SnPb2Ge (P-4m2), under uniaxial strain of -3% in the [110] direction / LAK / density of states within about 0.2 eV of the Fermi level 0.201 states/eV per atom / mean Fermi velocity 6.382 10⁵ m/s / energy relative to the unstrained cell 2.604 meV/atom / uniaxial stress, positive in tension -0.779 GPa
face-centered cubic nickel / DFT-LDA / density of states within about 0.2 eV of the Fermi level 1.653 states/eV per atom / mean Fermi velocity 2.841 10⁵ m/s / spin polarisation near the Fermi level -78.63 % / shear modulus (Hill average) 110.5 GPa / Young's modulus (Hill average) 289.1 GPa / elastic constant C11 340.0 GPa; vs expt.: shear modulus = 77 GPa (annealed), Young's modulus = 206 GPa (293 K), C11 = 245 GPa (single crystal, 300 K)
triiron silicide (Fe3Si) (Pm-3m), constrained to the Fe3Ge lattice / DFT-LDA / density of states within about 0.2 eV of the Fermi level 1.164 states/eV per atom / mean Fermi velocity 1.830 10⁵ m/s / spin polarisation near the Fermi level -42.74 % / largest spin moment on one atom 1.895 μB; vs expt.: unstrained Fe3Si (DO3, Fm-3m): ordered moment = 2.2 μB (for Fe, Fe [B] site, 8 Fe neighbours)
MoGeSi (I4mm) / DFT-LDA / density of states within about 0.2 eV of the Fermi level 0.136 states/eV per atom
NbTiCa2O6 (P4/mmm) / GGA-PBE / density of states within about 0.2 eV of the Fermi level 0.188 states/eV per atom
Fe2KAs2 (I4/mmm), under uniaxial strain of -0.5% in the [100] direction / r²SCAN / density of states within about 0.2 eV of the Fermi level 0.586 states/eV per atom / spin polarisation near the Fermi level -22.07 % / largest spin moment on one atom 1.402 μB
WMo (R-3m), at 6 GPa / LAK / density of states within about 0.2 eV of the Fermi level 0.642 states/eV per atom / mean Fermi velocity 7.353 10⁵ m/s
δ-tungsten mononitride / AM05 / density of states within about 0.2 eV of the Fermi level 0.490 states/eV per atom / mean Fermi velocity 7.321 10⁵ m/s
TiSeTe, free-standing 2D crystal / GGA-PBEsol / density of states within about 0.2 eV of the Fermi level 0.458 states/eV per atom
PtRuW2 (Pmm2) / WC / density of states within about 0.2 eV of the Fermi level 0.779 states/eV per atom / mean Fermi velocity 4.172 10⁵ m/s
Ni2HgSi (P4/mmm), at 16 GPa / DFT-LDA / density of states within about 0.2 eV of the Fermi level 0.330 states/eV per atom / mean Fermi velocity 6.544 10⁵ m/s
AgScOSe (Pmm2), at 2 GPa / DFT-LDA / density of states within about 0.2 eV of the Fermi level 0.266 states/eV per atom
MoVB4 (Pmmm), constrained to the NbMoB4 lattice / GGA-PBE / density of states within about 0.2 eV of the Fermi level 0.537 states/eV per atom
CoRhCuTa (Pmmm), external pressure of 7.5 GPa / r2SCAN+rVV10 / density of states within about 0.2 eV of the Fermi level 0.169 states/eV per atom / mean Fermi velocity 4.975 10⁵ m/s
rock-salt lanthanum monoselenide / GGA-PBE / density of states within about 0.2 eV of the Fermi level 0.640 states/eV per atom / mean Fermi velocity 6.451 10⁵ m/s / shear modulus (Hill average) 31.58 GPa / Young's modulus (Hill average) 82.21 GPa / elastic constant C11 169.2 GPa / elastic constant C12 19.00 GPa
BiAgPI (Pm), external pressure of 1.5 GPa / LAK (remark: doubtful) / density of states within about 0.2 eV of the Fermi level 0.234 states/eV per atom
Zn4Ag2AuPt (Pmmm) / r²SCAN / density of states within about 0.2 eV of the Fermi level 0.272 states/eV per atom
Eu2STe (P4/mmm) / LAK (remark: doubtful) / density of states within about 0.2 eV of the Fermi level 0.387 states/eV per atom / spin polarisation near the Fermi level 88.98 %
ZrNb2MoN4 (P3m1), on the lattice of ZrW2MoN4 / r²SCAN / density of states within about 0.2 eV of the Fermi level 0.273 states/eV per atom
Sn2Cu2Th (P4/nmm) / r2SCAN+SOC / density of states within about 0.2 eV of the Fermi level 0.252 states/eV per atom
Ni2RuPtSi4 (Pm), +0.8% (001) biaxial strain / GGA-PBE / density of states within about 0.2 eV of the Fermi level 0.311 states/eV per atom / energy relative to the unstrained cell 1.492 meV/atom / mean in-plane stress, positive in tension 2.207 GPa
MoTiBa2O6 (P4/mmm) / RPBE / density of states within about 0.2 eV of the Fermi level 0.270 states/eV per atom
TiPbCu2O4 (I-4m2), external pressure of 20 GPa / r²SCAN (remark: doubtful) / density of states within about 0.2 eV of the Fermi level 0.213 states/eV per atom
D022 titanium trialuminide (I4/mmm) / LAK / density of states within about 0.2 eV of the Fermi level 0.399 states/eV per atom / mean Fermi velocity 5.114 10⁵ m/s